DFT results

Ga-O bond breaking by HF(aq) plus H3O⁺(aq) in Ga2O3 modeled as a GaF2(H2O)-OGa(OH)2(H2O) cluster, via initial addition of the incoming ligand to the metal, 1 M etchant as a preformed complex, 3 added explicit waters by ωB97M-V/C-PCM//B3LYP-D4 (remark: this method missed its lab check; the change with temperature is unreliable; the metal has fewer neighbors than in many solids, so may react far more easily than its film; the metal may hold too few waters; ωB97M-V's barriers on metals are below measured ones; forms with a further bridge, which can be much lower, were left out) => log10 of the Eyring rate per bond in s⁻¹ (80 °C, 1 mol/L of preassociated etchant) 3.5